Computed values

Crystal & Space group & Method & Remark & Result \\
\hline
Y8Zn2Ga & C2/m & DFT-r2SCAN & - & C44 42.5 GPa; C55 7.6 GPa; C66 34.5 GPa; C15 0.9 GPa; C25 -1.1 GPa; C35 -7.3 GPa \\
La2FeCuN & P4/mmm & DFT-r2SCAN & - & abs. cross section per particle volume (small sphere in water, 400–700 nm) 21 μm²/μm³; abs. cross section per particle volume (small sphere in water, 700–1350 nm) 8.0 μm²/μm³ \\
Rb3K2InBr6 & C2/m & r²SCAN+rVV10 & - & bulk modulus B0 17 GPa \\
Sr3Pd3Zn & C2/m & DFT-r2SCAN & - & product of resistivity and electron mean free path along the least favourable axis 36.7 ×10⁻¹⁶ Ω m² \\
C24H30Cl2N6Pd & P-1, triclinic & r²SCAN+rVV10 shifted to the HSE06 gap & - & refractive index at 589 nm for light polarized at 39° to a 1.69; RI at 589 nm (vibration direction 22° from b) 1.75; principal refractive index at 589 nm (axis inclined 44° to c) 1.83 \\
ThPu2N4 & Cmcm & DFT-r2SCAN & - & total magnetic moment per atom 1.14 μB per atom \\
Ru3ScZr2 & P4/mmm, tetragonal & DFT-r2SCAN & - & ε1 at 633 nm 1.9; ε2 at 633 nm 23 \\
S4Sc8Sn & I4/m, tetragonal & DFT-r2SCAN & - & mean Sc Bader volume 15.5 Å3; mean Sn Bader volume 43.7 Å3; mean S Bader volume 25.1 Å3 \\
AlCsP2S4Se3 & C2, monoclinic & r²SCAN+rVV10 shifted to the HSE06 gap & - & index of refraction at 589 nm for light polarized perpendicular to the ab-plane 2.21; refractive index at 589 nm for light polarized along b 2.45; refractive index along the a axis at 589 nm 2.47 \\
LaMnB4 & Pbam & DFT-r2SCAN & - & C11 409 GPa; C12 27.0 GPa; C13 78.4 GPa; C22 383 GPa; C23 80.2 GPa; C33 252 GPa \\
Ni4P4Y3 & Immm, orthorhombic & DFT-r2SCAN & - & unscreened free-electron (Drude) plasma energy 2.93 eV; minimum principal-axis bare plasma energy ħω_p,min 1.52 eV; lowest bulk plasmon energy 18.55 eV; solar absorptance of an opaque sample 52 %; luminous transmittance of a 10 nm thick film 35 %; hyperbolic bandwidth 0.00 eV \\
AuGe3Y2 & Fmmm, orthorhombic & DFT-r2SCAN & - & CIELAB lightness L* 79; CIE a* -3; CIE 1976 b* coordinate 5; CIE 1976 a,b chroma 6 \\
O5VY2 & C2/c, monoclinic & r²SCAN+U shifted to the HSE06 gap & - & E_onset (direct absorption, α = 1/μm) 2.87 eV; theoretical energy difference ΔE (absorption onset minus band gap) 0.09 eV; E_onset (direct absorption, α = 10/μm) 5.66 eV; direct absorption coefficient at 589 nm 0.00 per μm; η_max of an ideal 0.5 μm thick solar cell (direct transitions only) 2.7 % \\
CoFeGe4 & I4/mcm, tetragonal & DFT-r2SCAN & metallic, and in good metals electrons carry most of the heat & bulk-to-shear modulus ratio 1.94; longitudinal acoustic velocity 5.04 km/s; transverse elastic wave velocity vt 2.79 km/s; Debye sound velocity vD 3.10 km/s; Debye temperature 380 K; minimum phonon thermal conductivity 1.0 W/mK \\
Al3PdPt2Zr3 & P-62m, hexagonal & DFT-r2SCAN & - & G-modulus 71.5 GPa; elastic modulus (E) 187 GPa; Poisson's ratio ν 0.31; calculated density 8.86 g/cm³; B 160 GPa; universal anisotropy index A^U 0.70 \\
Br6HgThTl2 & R3, rhombohedral & r²SCAN + spin-orbit coupling & - & SOC-induced valence-band spin splitting 46 meV; valence-band spin-splitting coefficient α 0.39 eV Å; spin splitting of the conduction band 170 meV \\